First-principles data

r2SCAN+rVV10 gives SnF3 (space group R-3) an indirect exciton binding energy including ionic screening of 0.4399 eV, an EB of the lowest-lying exciton with ionic screening included of 0.4399 eV, a radius of the lowest excitonic state with phonon screening of 3.2 Å, a proportion of the lowest exciton's binding energy removed by lattice screening, whether it is direct or indirect of 51 % and a ħω_ph at 90% of cumulative ionic screening of 73 meV.